Computed values

At the rev-vdW-DF2//r²SCAN+rVV10 level, the reaction O-H* + InCl3 → O-InCl2* + HCl (first ligand exchange) on α-cristobalite SiO2(101) surface with 4.9 single silanol groups/nm² (A_cell = 1.63 nm²) (remark: not checked against measurements) shows an adsorption energy E_ads of the reactant (negative = exothermic) of -1.15 eV, a reaction energy from separated reactants to separated products of -0.12 eV, an energy of the separated products relative to the separated reactants for the best site identified of -0.25 eV, a ΔE_rxn from separated reactants to products still adsorbed on the surface of -0.56 eV and a desorption energy of the gas-phase product of 0.44 eV. At the RPBE//r²SCAN+rVV10 level, the reaction SiMe3(NMe2) → SiMe3* + NMe2* (dissociative adsorption) on bare p(2×2) reconstruction of Si(100), dimers buckled (in-plane supercell area 1.18 nm²) (remark: not checked against measurements) shows an E_ads before reaction (negative = bound) of -0.19 eV and a reaction energy from separated reactants to product of -1.23 eV.